[DFT (PBEsol)] a (100) superlattice of rutile TiO2 and GeO2, 1 and 1 cation planes in turn, stress-free, space group Cmmm, the ideal rutile cell's axes, single domain at 0 K and fixed strain (remark: the same calculation in r2SCAN+rVV10 missed its lab check; undoped rutile TiO2 comes out much too soft): static relative permittivity εr (lowest principal value) = 26.7, principal static dielectric constant ε2 (ε1 ≤ ε2 ≤ ε3) = 38.1, max. principal static k-value = 179
[r2SCAN+rVV10 with PBEsol's Born charges and ε∞] cerium-alloyed rutile TiO2 containing 4 Ce in place of Ti per 8 formula units, one quasi-random cell, stress-free, space group P1, the ideal rutile cell's axes a ≤ b, single domain at 0 K and fixed strain (remark: this method missed its lab check; the rutile cell is partly reconstructed; the cell is polar, so this may be a frozen ferroelectric's response; undoped rutile TiO2 comes out much too soft): static relative permittivity εr (lowest principal value) = 26.2, principal static dielectric constant ε2 (ε1 ≤ ε2 ≤ ε3) = 39.2, max. principal static k-value = 41.9
[DFT-LDA] perovskite-structured LaScO3, space group Pnma, unstressed, pseudo-cubic axes ordered a ≤ b ≤ c, fixed-strain monodomain response at 0 K: static relative permittivity εr (lowest principal value) = 28.1, principal static dielectric constant ε2 (ε1 ≤ ε2 ≤ ε3) = 30.5, max. principal static k-value = 30.6
[DFT-LDA] perovskite BaTiO3, (110) film at -2% biaxial strain, space group Amm2, pseudocubic axes a ≤ b, single domain at 0 K and fixed strain (remark: the same calculation in r2SCAN+rVV10 missed its lab check; the cell is polar, so this may be a frozen ferroelectric's response): static relative permittivity εr (lowest principal value) = 64.7, principal static dielectric constant ε2 (ε1 ≤ ε2 ≤ ε3) = 79.7, max. principal static k-value = 133
[r2SCAN+rVV10 with PBEsol's Born charges and ε∞] perovskite CaTiO3 containing 1 Ca vacancy and 2 interstitial H per 8 formula units, stress-free P1 cell, most stable ordering found, pseudocubic frame with a ≤ b ≤ c, single-domain state at 0 K, strain held fixed (remark: this method missed its lab check; the cell is polar, so this may be a frozen ferroelectric's response; r2SCAN+rVV10 overestimates undoped CaTiO3's permittivity): static relative permittivity εr (lowest principal value) = 37.7, principal static dielectric constant ε2 (ε1 ≤ ε2 ≤ ε3) = 81.9, max. principal static k-value = 140
[r2SCAN+rVV10 with PBEsol's Born charges and ε∞] rutile TiO2 with 2 B_Ti and 1 V_O per 12-f.u. cell, lowest in energy of the configurations sampled, zero-stress P1 structure, undistorted rutile axes a ≤ b, monodomain at 0 K with strain held fixed (remark: this method missed its lab check; the rutile cell is partly reconstructed; the rutile cell can't hold a distortion that may lower it; the cell is polar, so this may be a frozen ferroelectric's response; undoped rutile TiO2 comes out much too soft): static relative permittivity εr (lowest principal value) = 60.1, principal static dielectric constant ε2 (ε1 ≤ ε2 ≤ ε3) = 74.3, max. principal static k-value = 77.0
[r2SCAN+rVV10 with PBEsol's Born charges and ε∞] rutile TiO2, (101) film strained 50% of the way to the lattice of SnO2, space group P1, the ideal rutile cell's axes, single domain at 0 K and fixed strain (remark: this method missed its lab check; its symmetry isn't settled; undoped rutile TiO2 comes out much too soft): static relative permittivity εr (lowest principal value) = 140, principal static dielectric constant ε2 (ε1 ≤ ε2 ≤ ε3) = 172, max. principal static k-value = 451
[r2SCAN+rVV10 with PBEsol's Born charges and ε∞] Ruddlesden-Popper Ca2HfO4, stress-free, space group Pbca, the ideal Ruddlesden-Popper cell's axes a ≤ b, single domain at 0 K and fixed strain: static relative permittivity εr (lowest principal value) = 13.6, principal static dielectric constant ε2 (ε1 ≤ ε2 ≤ ε3) = 18.6, max. principal static k-value = 19.9
[DFT (PBEsol)] perovskite-structured LaAlO3, (001) film at +3% biaxial strain, space group Imma, pseudocubic axes a ≤ b, single domain at 0 K and fixed strain (remark: not checked against measurements): static relative permittivity εr (lowest principal value) = 24.3, principal static dielectric constant ε2 (ε1 ≤ ε2 ≤ ε3) = 30.5, max. principal static k-value = 44.5
[r2SCAN+rVV10 with PBEsol's Born charges and ε∞] rocksalt-structured MgO/BeO superlattice with (111) interfaces, 4 and 2 cation planes in turn, stress-free, space group P1, pseudocubic axes a ≤ b ≤ c, single domain at 0 K and fixed strain (remark: not checked against measurements; the rock-salt cell is partly reconstructed; functionals give different space groups; r2SCAN+rVV10 misses the rise in permittivity seen in real (Be,Mg)O films): static relative permittivity εr (lowest principal value) = 8.26, principal static dielectric constant ε2 (ε1 ≤ ε2 ≤ ε3) = 10.8, max. principal static k-value = 12.0
[DFT-LDA] perovskite GdScO3, (001) film at 0% biaxial strain, space group P21/m, pseudocubic axes a ≤ b, single domain at 0 K and fixed strain (remark: not checked against measurements; functionals give different space groups): static relative permittivity εr (lowest principal value) = 21.1, principal static dielectric constant ε2 (ε1 ≤ ε2 ≤ ε3) = 24.7, max. principal static k-value = 26.1
[r2SCAN+rVV10 with PBEsol's Born charges and ε∞] SrTiO3 perovskite (1 Mg_Ti + 1 O vacancy per 4 f.u.), lowest-energy configuration found, zero stress, space group Pm, pseudocubic axes a ≤ b ≤ c, single-domain response at 0 K and constant strain (remark: this method missed its lab check; a very soft mode makes the permittivity uncertain along one axis; the cell is polar, so this may be a frozen ferroelectric's response; omits the quantum motion that keeps real SrTiO3 non-polar): static relative permittivity εr (lowest principal value) = 66.3, principal static dielectric constant ε2 (ε1 ≤ ε2 ≤ ε3) = 80.9, max. principal static k-value = 291
[r2SCAN+rVV10 with PBEsol's Born charges and ε∞] Hf-substituted perovskite SrTiO3 (1 Hf on Ti sites per 4 formula units), fully strained (001) film on SrRuO3, space group P4, axes apc ≤ bpc, single domain, T = 0 K, fixed strain (remark: this method missed its lab check; functionals give different space groups; for one orientation of the dopants; the cell is polar, so this may be a frozen ferroelectric's response; omits the quantum motion that keeps real SrTiO3 non-polar): static relative permittivity εr (lowest principal value) = 42.9, principal static dielectric constant ε2 (ε1 ≤ ε2 ≤ ε3) = 430, max. principal static k-value = 430
[DFT-LDA] Er-substituted anatase TiO2 with 2 Er on the Ti sublattice and 1 vacancy on the O sublattice per 12 f.u., energetically most favorable arrangement found, stress-free cell (P1), referred to ideal anatase axes with a ≤ b, mechanically clamped single-domain response at 0 K (remark: the same calculation in r2SCAN+rVV10 missed its lab check): static relative permittivity εr (lowest principal value) = 20.8, principal static dielectric constant ε2 (ε1 ≤ ε2 ≤ ε3) = 36.2, max. principal static k-value = 45.8
[r2SCAN+rVV10 with PBEsol's Born charges and ε∞] perovskite SrHfO3 with 2 Y for Hf and 1 O vacancy in 8 formula units, lowest arrangement found, stress-free, space group Pm, pseudocubic axes a ≤ b ≤ c, single domain at 0 K and fixed strain (remark: this method missed its lab check): static relative permittivity εr (lowest principal value) = 23.0, principal static dielectric constant ε2 (ε1 ≤ ε2 ≤ ε3) = 26.1, max. principal static k-value = 31.3
[DFT (PBEsol)] tin-alloyed rutile TiO2 containing 6 Sn in place of Ti per 8 formula units, one quasirandom arrangement, zero-stress geometry, space group Cm (No. 8), ideal rutile axis convention a ≤ b, one domain, strain clamped, 0 K (remark: the same calculation in r2SCAN+rVV10 missed its lab check; functionals disagree over twofold along one direction; functionals disagree on whether it's polar; undoped rutile TiO2 comes out much too soft): static relative permittivity εr (lowest principal value) = 17.3, principal static dielectric constant ε2 (ε1 ≤ ε2 ≤ ε3) = 22.4, max. principal static k-value = 41.8
[r2SCAN+rVV10 with PBEsol's Born charges and ε∞] rutile TiO2 with 1 Ca for Ti and 2 interstitial H in 16 formula units, lowest arrangement found, stress-free, space group P1, the ideal rutile cell's axes a ≤ b, single domain at 0 K and fixed strain (remark: this method missed its lab check; the rutile cell can't hold a distortion that may lower it; undoped rutile TiO2 comes out much too soft): static relative permittivity εr (lowest principal value) = 90.4, principal static dielectric constant ε2 (ε1 ≤ ε2 ≤ ε3) = 116, max. principal static k-value = 158
[DFT (PBEsol)] rutile TiO2 with 4 Al for Ti and 2 O vacancies in 12 formula units, one quasi-random cell, stress-free, space group Pm, the ideal rutile cell's axes a ≤ b, single domain at 0 K and fixed strain (remark: the same calculation in r2SCAN+rVV10 missed its lab check; undoped rutile TiO2 comes out much too soft): static relative permittivity εr (lowest principal value) = 34.7, principal static dielectric constant ε2 (ε1 ≤ ε2 ≤ ε3) = 40.9, max. principal static k-value = 50.3
[r2SCAN+rVV10 with PBEsol's Born charges and ε∞] rutile TiO2 with 1 Ti replaced by Ga and 1 interstitial hydrogen in a supercell of 16 formula units, lowest in energy of the configurations sampled, zero-stress P1 structure, undistorted rutile axes a ≤ b, monodomain at 0 K with strain held fixed (remark: this method missed its lab check; the rutile cell can't hold a distortion that may lower it; functionals disagree over twofold along one direction; the cell is polar, so this may be a frozen ferroelectric's response; undoped rutile TiO2 comes out much too soft): static relative permittivity εr (lowest principal value) = 132, principal static dielectric constant ε2 (ε1 ≤ ε2 ≤ ε3) = 160, max. principal static k-value = 284
[r2SCAN+rVV10 with PBEsol's Born charges and ε∞] RP-type layered perovskite Ba3Hf2O7, (001)-oriented film under +2% biaxial strain, space group I4/mmm, axes of the ideal Ruddlesden-Popper cell with a ≤ b, single domain, 0 K, constant strain (remark: not checked against measurements; functionals give different space groups): static relative permittivity εr (lowest principal value) = 19.0, principal static dielectric constant ε2 (ε1 ≤ ε2 ≤ ε3) = 50.5, max. principal static k-value = 50.9
[r2SCAN+rVV10 with PBEsol's Born charges and ε∞] rutile-phase TiO2, (110) film strained 25% of the way to the lattice of WO2, space group Imma, the ideal rutile cell's axes a ≤ b, single domain at 0 K and fixed strain (remark: this method missed its lab check; undoped rutile TiO2 comes out much too soft): static relative permittivity εr (lowest principal value) = 137, principal static dielectric constant ε2 (ε1 ≤ ε2 ≤ ε3) = 151, max. principal static k-value = 233
[DFT-LDA] perovskite-structured SrZrO3, space group Pnma, unstressed, pseudo-cubic axes ordered a ≤ b ≤ c, fixed-strain monodomain response at 0 K: static relative permittivity εr (lowest principal value) = 30.3, principal static dielectric constant ε2 (ε1 ≤ ε2 ≤ ε3) = 32.8, max. principal static k-value = 35.4
[DFT-LDA] (100)-oriented TiO2/HfO2 superlattice in the rutile structure, 2 and 2 cation planes in turn, stress-free, space group Pc, the ideal rutile cell's axes, single domain at 0 K and fixed strain (remark: the same calculation in r2SCAN+rVV10 missed its lab check; the cell is polar, so this may be a frozen ferroelectric's response; undoped rutile TiO2 comes out much too soft): static relative permittivity εr (lowest principal value) = 36.8, principal static dielectric constant ε2 (ε1 ≤ ε2 ≤ ε3) = 37.7, max. principal static k-value = 46.1
[r2SCAN+rVV10 with PBEsol's Born charges and ε∞] Ba-substituted perovskite SrTiO3 (3 Ba on Sr sites per 4 formula units), lowest-energy configuration found, zero stress, space group Pm, pseudocubic axes a ≤ b ≤ c, single-domain response at 0 K and constant strain (remark: this method missed its lab check; a lower form of the perovskite cell exists; functionals disagree over twofold along one direction; the cell is polar, so this may be a frozen ferroelectric's response; omits the quantum motion that keeps real SrTiO3 non-polar): static relative permittivity εr (lowest principal value) = 39.5, principal static dielectric constant ε2 (ε1 ≤ ε2 ≤ ε3) = 79.4, max. principal static k-value = 89.8